DFT results

At the HSE06 level, RbIrNbO6 (Cm) shows a calculated min. direct gap of 1.47 eV.